When a surface Si atom (bonded to 3 O, and to O of the adsorbate; 3.5 Å below the adsorbate-free surface's top heavy atom) beside reacted HCHO (inserted into a surface Si-O bond) on amorphous SiO2 with 4.1 OH groups/nm² (adsorbed at an areal density of 0.69/nm²) is calculated with HSE06 ΔSCF on r²SCAN+rVV10 geometries (remark: its lab check passed, but had no case like this; one small patch, and a learned potential made the glass; the surface is metastable, as it has a lower form; other products may be lower), the Si 2p3/2 BE (vs. E_vac of the adsorbate-free surface, one-point calibration to experiment) is 108.87 eV and the ΔE_B(Si 2p3/2) relative to the substrate line is -0.04 eV.
When a surface Si atom (bonded to 3 Si, and to O of the adsorbate; level with the adsorbate-free surface's top heavy atom) beside reacted 2,2,6,6-tetramethyl-3,5-heptanedione (enol) (turned into C11H21O2 (with H from the slab, on Si)) on Si(100)-(2×1), with one H on each dimer atom (coverage 0.42 per nm²) is calculated with PBEsol ΔSCF on r²SCAN+rVV10 geometries (remark: its lab check passed, but had no case like this; other products may be lower), the Si 2p3/2 BE (vs. E_vac of the adsorbate-free surface, one-point calibration to experiment) is 104.82 eV and the ΔE_B(Si 2p3/2) relative to the substrate line is 0.83 eV.